First-principles data

Compound, Symmetry, System, Theory, Result
BiSbSe3, -, "freestanding sheet, uniaxial strain εxx = -1%, x ∥ shortest lattice vector", LDA, elastic strain energy 0.600 meV per atom; uniaxial stress as force per unit width (positive for tension) -0.679 N/m
monoclinic GeBiSbTe4, "P2, No. 3", biaxially strained by +1.2% in the (001) plane, SevenNet-l3i5 (machine-learned potential), elastic strain energy 0.942 meV per atom; mean in-plane stress (negative in compression) 0.365 GPa
α-titanium, "P63/mmc, No. 194", under uniaxial strain of +0.5% in the [1-100] direction, GFN1-xTB (tight binding), elastic strain energy 0.356 meV per atom; uniaxial stress σ (positive in tension) 0.829 GPa
orthorhombic ordered Sn0.25Ge0.75O2, "Cmmm, No. 65", under uniaxial strain of +2.4% in the [010] direction, PET-OMat-S (machine-learned potential), elastic strain energy 6.084 meV per atom; uniaxial stress σ (positive in tension) 7.496 GPa
Ge2SbScTe5, P3m1, "+3.6% biaxial strain in the (0001) plane, other dimensions held", LDA, elastic strain energy 24.27 meV per atom; mean in-plane stress (negative in compression) 3.566 GPa
In2GeGa2Te5, R3m, -1.5% biaxial strain in the (0001) plane, PET-OMat-S (machine-learned potential), elastic strain energy 3.030 meV per atom; mean in-plane stress (negative in compression) -1.123 GPa
tetragonal BaNi2PAs, "P4mm, No. 99", under uniaxial strain of -0.8% in the [110] direction, MACE-MPA-0 (machine-learned potential), elastic strain energy 0.327 meV per atom; uniaxial stress σ (positive in tension) -0.677 GPa
rhombohedral LuAP, "R3c, No. 161", biaxially strained by -0.8% in the (0001) plane, PET-MAD-S 1.6 (machine-learned potential), elastic strain energy 1.980 meV per atom; mean in-plane stress (negative in compression) -3.967 GPa